First-principles data

amorphous HfO2 with 6.7 OH per nm², reaction O-[C3H9Si]* + Hf(NMe2)4 → O-Hf(NMe2)3* + [C3H9Si]NMe2 (Hf(NMe2)4 = tetrakis(dimethylamido)hafnium) at a full inhibitor layer of (diethylamino)trimethylsilane (bound by SiMe3(NEt2) + H* → SiC3H9* + C4H11N; 2.5 per nm²), less one molecule per cell,, 1.19 nm² cell | r²SCAN+rVV10 (remark: not checked against measurements; an unconfirmed saddle; one patch of a glass that a learned potential made; other bonds change too) | transition-state energy relative to the separated reactants: 0.28 eV | E_a from the adsorbed state: 1.32 eV
the gas-phase dissociative electron attachment e⁻ + ZrHCl3 → ZrHCl2 + Cl⁻ | r²SCAN-D4//ωB97X-D3(BJ) (remark: not checked against measurements) | thermochemical threshold E_th(0 K): 1.57 eV
cubic ZnS, sulfur divacancy (V_S–V_S), lowest-energy configuration for each charge state | HSE06 (remark: not checked against measurements) | algebraically smallest eigenvalue of P_ij, the elastic dipole tensor, in the 0 charge state (positive if the crystal expands): -17.0 eV | second-largest principal component of the elastic dipole tensor for charge state 0 (positive if the defect expands the lattice): -15.3 eV | highest principal component of the elastic dipole tensor, P_max (charge state 0, positive for expansion of the host): -8.1 eV
diamond cubic Si, B–Zn defect pair (B_Si–Zn_Si), net magnetization 1 μB (q = 0), 0 μB (q = -1) | HISS (remark: the spin is unsure; from an extrapolated curve; such barriers missed their lab check, and real ones can be far lower) | height of the crossing point above the initial-state minimum in the configuration coordinate diagram, electron capture at q = 0: 0.87 eV | classical hole-capture energy barrier from the crossing of the configuration-coordinate curves, initial charge -1: 0.09 eV
H2 on chlorine-covered, Al-terminated θ-CuAl2(001) (Cl coverage 9.6 nm⁻²), periodic surface cell of 1.46 square nanometres | rev-vdW-DF2 (remark: this method missed its lab check on clean surfaces; the surface itself rearranges; the layer has a lower arrangement that the search missed; may include a further rebuilding of the surface) | surface binding energy of the adsorbate, E_b (negative if bound): -0.11 eV | change in adsorption energy relative to the clean surface (positive = weaker binding): -0.05 eV
zinc-blende BP [F-43m], F on P's site, neutral, F relaxed off the site | HSE06 (remark: from a small supercell, whose images affect the defect strongly) | minimum fluorine–boron separation within the combined coordination environment of F and its starting site: 1.44 Å | F–B stretching force constant for the nearest B among the neighbors of F and of its initial site: 15.6 eV/Å² | interatomic distance from F to each of its 2nd to 4th nearest B among the neighbours of F and of its original site: 2.44 Å | radial force constant for the 2nd to 4th shortest F–B contacts (counting B atoms neighbouring F or its unrelaxed site): 0.1 eV/Å²
a-Si3N4 slab carrying 4.3 F and 4.3 NH per nm² of surface, etch step (*N)SiF3 + H(g) → *NH + SiF3(g) (H• breaking the last Si-N back bond, from the N side; once the site has reacted with 2 HF), at a site with one Si that starts bonded to F at 1.57, F at 1.58, F at 1.58 and N at 1.67 Å, whose 1.67 Å bond breaks, 1.16 nm² cell | HSE06-D3(BJ)//r²SCAN+rVV10 (remark: this method missed its lab check on barriers; a lower path may exist; its edge-sharing tetrahedra may be unusually reactive; one patch of a glass that a learned potential made; one site of one small amorphous model; semilocal DFT tends to lower or remove radicals' barriers; the surface is metastable, as it has a lower form) | energy barrier from the adsorbed reactants to the transition state: 1.30 eV | transition-state energy relative to the separated reactants: 1.24 eV | energy barrier for the back reaction from the adsorbed product complex: 1.40 eV | ΔE_overall (maximum of later-state minus earlier-state energy, incl. desorption): 1.30 eV
CF2 on hydroxylated bixbyite In2O3(111) with 3.4 bridging OH per nm², molecular adsorbate, areal density 0.56 nm⁻² | rev-vdW-DF2//r²SCAN+rVV10 (remark: not checked against measurements; electrons probably enter the slab's conduction band, so it's sensitive to the cell and method; a lower structure may have been missed; a bond of the surface opens) | adsorption energy, negative when adsorption is favourable: -2.67 eV